{"compound": "orthorhombic InS6Sb3", "space_group": "Cmc21", "method": "HSE06+D3", "net spin moment [Bohr magnetons per atom]": 0.00}
{"compound": "trigonal La3SSb2", "space_group": "P-3m1", "method": "r²SCAN+rVV10", "net spin moment [Bohr magnetons per atom]": 0.00}
{"compound": "Ag2GaAlS4", "space_group": "I-4", "method": "r2SCAN meta-GGA", "net spin moment [Bohr magnetons per atom]": 0.00}
{"compound": "rhombohedral yttrium aluminum sulfide Y9Al5S21", "space_group": "R3", "method": "r2SCAN meta-GGA", "net spin moment [Bohr magnetons per atom]": 0.00}
{"compound": "monoclinic thallium hafnium telluride Tl2HfTe3", "space_group": "P21/m", "method": "r2SCAN meta-GGA", "net spin moment [Bohr magnetons per atom]": 0.00}
{"compound": "orthorhombic zinc indium aluminum oxide ZnInAlO4", "space_group": "Cmcm", "method": "r²SCANh", "net spin moment [Bohr magnetons per atom]": 0.00}
{"compound": "monoclinic LiOH·H2O", "space_group": "C2/m", "method": "r2SCAN meta-GGA", "net spin moment [Bohr magnetons per atom]": 0.00}
{"compound": "Mg3ZnS4", "space_group": "Pmn21", "method": "r²SCAN+rVV10", "net spin moment [Bohr magnetons per atom]": 0.00}
{"compound": "Cs2MnSnTe4", "space_group": "Fddd", "method": "r²SCAN+rVV10", "net spin moment [Bohr magnetons per atom]": 0.00}
{"compound": "Sr3Si2As4", "space_group": "C2/c", "method": "r2SCAN meta-GGA", "net spin moment [Bohr magnetons per atom]": 0.00}
{"compound": "monoclinic lithium manganese chloride Li3Mn2Cl8", "space_group": "P2/c", "method": "r²SCAN+U+rVV10", "remark": "the magnetic order is undecided", "net spin moment [Bohr magnetons per atom]": 0.00}
{"compound": "triclinic O7Sc2Si2", "space_group": "P-1", "method": "r2SCAN meta-GGA", "net spin moment [Bohr magnetons per atom]": 0.00}
{"compound": "rhombohedral calcium magnesium oxide CaMgO2", "space_group": "R-3m", "method": "r2SCAN meta-GGA", "net spin moment [Bohr magnetons per atom]": 0.00}
{"compound": "orthorhombic thulium platinum germanide TmPtGe2", "space_group": "Immm", "method": "r2SCAN meta-GGA", "remark": "4f moments left out", "net spin moment [Bohr magnetons per atom]": 0.00}
{"compound": "orthorhombic GeN4SnZn2", "space_group": "Pmn21", "method": "HSE06 hybrid DFT", "net spin moment [Bohr magnetons per atom]": 0.00}
{"compound": "tetragonal nickel aluminum germanide Ni5Al2Ge", "space_group": "I4/mmm", "method": "r2SCAN meta-GGA", "net spin moment [Bohr magnetons per atom]": 0.00}